LaCuHg$_{2}$ (No. 63) by r2SCAN (remark: doubtful: the result may have an error that comes from the set-up or the analysis) => mean nearest-neighbour (NN) distance of mercury for a coordination number of 10 3.083 angstrom
Te$_{2}$Se, ultrathin sheet, bilayer, parallel stacking, Te over Se by HSE12s => calculated lowest direct bandgap 0.837 eV
Mn2Ga2Se5, sheet, two layers, parallel, Se over Se by r2SCAN+rVV10 => E$_{vac}$ − E$_{F}$ 4.06 eV
MnFe$_{3}$Co$_{3}$Pt (No. 25), superlattice with 1/1 periodicity by PBEsol => magnetic moment 1.94 Bohr magnetons per atom
Hf$_{3}$Pt$_{2}$Ni (No. 11) by HSE06 => calculated band gap 0.00 eV
Fe$_{2}$Pt$_{3}$Ni (No. 123) by r2SCAN+rVV10 (remark: doubtful: it includes the strain energy of another functional's geometry) => E$_{f}$ -0.26 eV per atom
Co$_{4}$NiPt (No. 11), superlattice with 4/4 periodicity by SevenNet-0 (machine-learned potential) => E$_{f}$ -0.01 eV per atom
Zn4TeSSe2 (I-4), 1 + 1 superlattice by HSE06 => V/N 23.6 Å³ per atom
GdScCu4 (Pmna), 2 + 2 superlattice by PBEsol => theoretical density 7.807 g/cc, mean nearest-neighbour (NN) spacing 2.538 angstrom, lattice constant a 6.475 angstrom, unit-cell parameter b 8.401 angstrom, lattice constant c 7.138 angstrom, mean nearest-neighbour (NN) distance of gadolinium for a coordination number of 16 3.085 angstrom
Hf2RuRh (P4/mmm), 2 + 2 superlattice by MS-PBEl (remark: doubtful: it includes the strain energy of another functional's geometry) => E$_{f}$ -0.86 eV per atom
Mn2Co4SiGe (P4/mmm), 1 + 1 superlattice by mBEEF (remark: doubtful: it includes the strain energy of another functional's geometry) => E$_{f}$ -0.47 eV per atom
Sc$_{2}$NiPd (No. 123), superlattice with 3/3 periodicity by r2SCAN => density of electronic states g(E) within roughly 0.4 eV on either side of the Fermi level 0.644 states/eV per atom